DFT results

Formula  Symmetry  Functional  Remark  Result
Ga₂Rh₄Sc₃  P3̄m1  r2SCAN meta-GGA  -  partial DOS of Sc 3d states at E_F per eV and Sc atom 0.59; partial DOS of Rh 4d states at E_F per eV and Rh atom 0.20; partial DOS of Ga 4s states at E_F per eV and Ga atom 0.030; partial DOS of Ga 4p states at E_F per eV and Ga atom 0.51
Ti₂BiLiO₆  R3  r²SCAN shifted to the HSE06 gap  -  absorption threshold for vertical transitions at α = 1 μm⁻¹ 4.08 eV; calculated energy difference ΔE (absorption onset minus band gap) 0.07 eV; absorption threshold for vertical transitions at α = 10 μm⁻¹ 4.14 eV; linear absorption coefficient (direct transitions, 589 nm) 0.00 per μm; theoretical maximum power conversion efficiency of a 0.5 μm thick solar cell from direct absorption 0.0 %
Sr3Cu4Ga4  Immm  r2SCAN meta-GGA  -  bulk resistivity times mean free path along the axis where the product is largest 33.5 ×10⁻¹⁶ Ω m²
Er5Ge3C  P63/mcm  r2SCAN meta-GGA  4f levels left out  calculated VBM–CBM gap 0.00 eV